Calculated properties

a fit to the RPA's screening (on r2SCAN's bands) gives CsRbS in No. 129 an inverse screening radius of 1.17 Å⁻¹.
DFT (r2SCAN) predicts that CsMoReO7 in R3 has a density ρ of 4.46 g cm⁻³, a signed distance to the hull of all other phases (positive above) of 99 meV/atom and a cohesive energy Ec of 5.34 eV atom⁻¹.